DFT results

At the PET-OMat-S+D3(BJ) (machine-learned potential) level, VSeSN3Cl2 in P-1, triclinic shows a volume of 19 Å³ per atom.